First-principles data

According to r2SCAN+rVV10, the reaction O-H* + WF6 → O-WF5* + HF (first ligand exchange) on a-InGaZnO$_4$ with 6.9 OH/nm² (in-plane supercell area 1.16 nm²) (remark: one patch of a glass that a learned potential made; other bonds change too) has a new W-O bond length in the product of 1.78 Å.
At the r2SCAN+rVV10 level, the reaction O-H* + WCl5 → O-WCl4* + HCl on Cu$_2$O(100) with a bridging OH density of 5.6 nm⁻², as a model of the native oxide on Cu (in-plane cell area 1.43 nm²) shows a newly formed W-O bond length in the product of 1.79 Å.